compound & symmetry & system & functional & remark & result \\
\hline
Mg2Sc2MoWO8 & C2/m & +1.5% uniaxial strain along [010] & DFT (r2SCAN) & not the ground state; doubtful: two programs disagree under PBEsol & largest spin moment on one atom 1.569 μB; energy relative to the unstrained cell 1.745 meV/atom \\
Ga2InAs3 & Cmc2_1, No. 36 & - & PET-MAD-S 1.6 (machine-learned potential) & - & formation energy -0.40 eV per atom \\
CaLuPO & R-3m, No. 166 & - & DFT-PBEsol & - & formation energy -1.95 eV per atom \\
ZnPdPtSc & I-4m2, No. 119 & - & hybrid DFT (HSE06) & - & formation energy -1.06 eV per atom \\
InZn2Sc3 & P4/mmm, No. 123 & - & DFT-PBEsol & - & bulk modulus 81 GPa \\
ZrNb3C2N2 & P4/mmm & - & DFT (r2SCAN) & - & density of states within about 0.2 eV of the Fermi level 0.376 states/eV per atom \\
Sc2PSe & C2/m, No. 12 & - & DFT-PBEsol & - & volume 18.8 Å³ per atom \\
WSCl4 & P-1 & - & rev-vdW-DF2 & - & calculated band gap 1.67 eV \\
ordered Mg0.75Zn0.25O & P-6m2, No. 187 & under 1.5 GPa & DFT-PBEsol & - & lowest optical phonon at the zone centre (negative if imaginary) 150.2 cm⁻¹; mean lattice thermal conductivity at 300 K 31.11 W/(m K); lattice thermal conductivity across the c axis at 300 K 27.58 W/(m K); lattice thermal conductivity along the c axis at 300 K 38.16 W/(m K); mean lattice thermal conductivity at 300 K with a single isotope of each element 32.41 W/(m K) \\
LaCaSi2 & Pmc2_1, No. 26 & - & r2SCAN+SOC & - & volume 24.8 Å³ per atom \\
AlRh2Mg & P4/mmm, No. 123 & - & BEEF-vdW & - & density of states within about 0.2 eV of the Fermi level 0.319 states/eV per atom; mean Fermi velocity 6.787 10⁵ m/s \\
LaAl2B2 & P-3m1 & - & DFT (r2SCAN) & - & density of states within about 0.2 eV of the Fermi level 0.467 states/eV per atom; Drude plasma energy (mean over directions) 4.562 eV; Drude plasma energy (in the basal plane) 4.523 eV; Drude plasma energy (along c) 4.638 eV; resistivity times mean free path, ρλ (mean over directions) 13.41 10⁻¹⁶ Ω m²; resistivity times mean free path, ρλ (in the basal plane) 13.46 10⁻¹⁶ Ω m² \\